Crystal, Case, Method, min. O-Hf bond distance [angstrom], Longest O–Hf bond [angstrom], Bond length between surface O and adsorbate Al [angstrom]
bare monoclinic HfO2(-111), "surface O atom (bonded to 2 Hf, and to Al of the adsorbate; level with the adsorbate-free surface's top heavy atom) beside intact adsorbed AlEt3, coverage 0.76 per nm²", r2SCAN+rVV10, 2.02, 2.11, 1.78